At the DFT (r2SCAN) level, an In atom (bonded to 6 O; 2.78 Å from the defect) at interstitial H (charge -1; as a hydroxyl; nearest metals Zn at 2.2 Å, In at 2.4 Å, In at 2.6 Å, In at 2.8 Å and Ga at 3.3 Å) in amorphous In-Ga-Zn oxide (In:Ga:Zn = 2:3:1) (remark: not checked against measurements; a learned potential made the glass; metals trap two of the electrons, and in HSE06 such forms are almost never as stable as charge +1; without the cell's charged background, about 0.2 eV higher per unit of positive charge; with the core hole its sign may differ) shows an In 1s binding energy shift in the initial-state approximation, relative to the In mean in the pristine film of 0.30 eV and a defect-induced initial-state shift in the In 1s binding energy of the same atom of 0.32 eV.
At the DFT (r2SCAN) level, an In atom (with a share of the trapped electrons; neighbours O at 2.06, 2.08, 2.19 and 2.52 Å; nearest metal In at 2.77 Å; 2.0 Å from the defect) at an O vacancy holding one H (charge -1; as H on metal; the missing O was bonded to 4 In; nearest metals In at 1.9 Å, In at 2.0 Å, In at 2.3 Å, In at 2.9 Å and Zn at 3.7 Å) in amorphous ternary oxide containing indium and zinc in a mole ratio of 5 to 1 (remark: not checked against measurements; a learned potential made the glass; it may ionize in a larger cell; metals trap two of the electrons, and in HSE06 such forms are almost never as stable as charge +1; without the cell's charged background, about 0.2 eV higher per unit of positive charge; with the core hole its sign may differ) shows an In 1s binding energy shift in the initial-state approximation, relative to the In mean in the pristine film of 0.01 eV and a defect-induced initial-state shift in the In 1s binding energy of the same atom of -0.08 eV.
According to DFT (r2SCAN), an In atom (bonded to 5 O; to 6 O without the defect; 1.99 Å from the defect) at an O vacancy with one H 2.9 Å away (charge -1; as H on metal; the missing O was bonded to 2 In, 1 Ga and 1 Zn; the metals nearest to the vacant site are Ga at 1.4 Å, In at 2.0 Å, In at 2.2 Å, Zn at 2.4 Å and Ga at 3.2 Å) in amorphous mixed oxide of indium, gallium and zinc in the atomic proportions 3:1:1 (remark: not checked against measurements; a learned potential made the glass; the structure isn't a minimum in HSE06; it may ionize in a larger cell; metals trap two of the electrons, and in HSE06 such forms are almost never as stable as charge +1; without the cell's charged background, about 0.2 eV higher per unit of positive charge; with the core hole its sign may differ) has an In 1s binding energy shift in the initial-state approximation, relative to the In mean in the pristine film of -0.02 eV and a defect-induced initial-state shift in the In 1s binding energy of the same atom of 0.41 eV.
At the DFT (r2SCAN) level, an In atom (neighbours O at 2.11, 2.19, 2.19, 2.19 and 2.25 Å; H at 1.89 Å; nearest metal Ga at 3.07 Å; 1.89 Å from the defect) at an O vacancy holding one H (charge -1; as H on metal; the missing O was bonded to 2 In and 1 Ga; nearest metals In at 1.9 Å, In at 2.1 Å, Ga at 2.4 Å, Ga at 3.3 Å and Ga at 3.4 Å) in amorphous mixed oxide of indium, gallium and zinc in the atomic proportions 3:2:1 (remark: not checked against measurements; a learned potential made the glass; it may ionize in a larger cell; metals trap two of the electrons, and in HSE06 such forms are almost never as stable as charge +1; without the cell's charged background, about 0.2 eV higher per unit of positive charge; with the core hole its sign may differ) shows an In 1s binding energy shift in the initial-state approximation, relative to the In mean in the pristine film of -0.13 eV and a defect-induced initial-state shift in the In 1s binding energy of the same atom of 0.15 eV.
According to DFT (r2SCAN), an In atom (bonded to 6 O; 3.75 Å from the defect) at an O vacancy holding one H (charge -1; as H on metal; the missing O was bonded to 4 In; nearest metals In at 1.7 Å, In at 2.3 Å, In at 2.4 Å, In at 2.7 Å and In at 3.2 Å) in amorphous ternary oxide containing indium and gallium in a mole ratio of 3 to 1 (remark: not checked against measurements; a learned potential made the glass; it may ionize in a larger cell; metals trap two of the electrons, and in HSE06 such forms are almost never as stable as charge +1; without the cell's charged background, about 0.2 eV higher per unit of positive charge; with the core hole its sign may differ) has an In 1s binding energy shift in the initial-state approximation, relative to the In mean in the pristine film of -0.31 eV and a defect-induced initial-state shift in the In 1s binding energy of the same atom of 0.01 eV.
According to DFT (r2SCAN), an In atom (bonded to 6 O; 2.59 Å from the defect) at interstitial H (charge -1; as a hydroxyl; nearest metals In at 2.6 Å, In at 2.6 Å, In at 2.7 Å, Ga at 3.1 Å and In at 3.1 Å) in amorphous mixed oxide of indium, gallium and zinc in the atomic proportions 4:1:1 (remark: not checked against measurements; a learned potential made the glass; metals trap two of the electrons, and in HSE06 such forms are almost never as stable as charge +1; includes a lasting rearrangement of the glass; without the cell's charged background, about 0.2 eV higher per unit of positive charge; with the core hole its sign may differ) has an In 1s binding energy shift in the initial-state approximation, relative to the In mean in the pristine film of -0.17 eV and a defect-induced initial-state shift in the In 1s binding energy of the same atom of 0.39 eV.
At the DFT (r2SCAN) level, an In atom (bonded to 5 O; 2.53 Å from the defect) at an O vacancy with one H 3.8 Å away (charge -1; as H on metal; the missing O was bonded to 3 In and 1 Zn; the metals nearest to the vacant site are Zn at 1.8 Å, In at 1.8 Å, In at 2.2 Å, Zn at 2.9 Å and In at 3.2 Å) in amorphous ternary oxide containing indium and zinc in a mole ratio of 2 to 1 (remark: not checked against measurements; a learned potential made the glass; it may ionize in a larger cell; metals trap two of the electrons, and in HSE06 such forms are almost never as stable as charge +1; without the cell's charged background, about 0.2 eV higher per unit of positive charge; with the core hole its sign may differ) shows an In 1s binding energy shift in the initial-state approximation, relative to the In mean in the pristine film of -0.38 eV and a defect-induced initial-state shift in the In 1s binding energy of the same atom of -0.28 eV.
At the DFT (r2SCAN) level, an In atom (with a share of the trapped electrons; neighbours O at 2.08, 2.08, 2.19 and 2.25 Å; nearest metal In at 2.88 Å; 1.7 Å from the defect) at an O vacancy (charge 0; the missing O was bonded to 4 In; nearest metals In at 1.7 Å, In at 2.2 Å, In at 2.3 Å, In at 2.6 Å and In at 3.8 Å) in a-In2O3 (remark: not checked against measurements; a learned potential made the glass; it may ionize in a larger cell; includes a lasting rearrangement of the glass; with the core hole its sign may differ) shows an In 1s binding energy shift in the initial-state approximation, relative to the In mean in the pristine film of 0.24 eV and a defect-induced initial-state shift in the In 1s binding energy of the same atom of 0.53 eV.